{"formula": "Ta₂Ir₂Au", "sg": "No. 127", "case": "Ti_Ta center, 12.5% Ti", "xc": "hybrid DFT (HSE06)", "DOS near EF (about ±0.4 eV) [states/eV per atom]": 0.410}
{"formula": "Pt3Al", "sg": "I4/mcm", "case": "Ge substituting for Pt (site 1 of 2), 16.7% Ge", "xc": "TM", "DOS near EF (about ±0.4 eV) [states/eV per atom]": 0.451}
{"formula": "double perovskite strontium aluminum tantalate", "sg": "No. 225", "case": "In_Sr center, 25% In", "xc": "r²SCAN+rVV10", "remark": "doubtful", "net spin magnetic moment per cell [μB]": 0.375, "largest atomic spin magnetic moment [μB]": 0.125}
{"formula": "Ti₄In₉Hg", "sg": "No. 6", "case": "middle pair", "xc": "optPBE-vdW", "remark": "doubtful: it includes the strain energy of another functional's geometry", "energy of the pair relative to the two isolated defects [eV]": -0.019}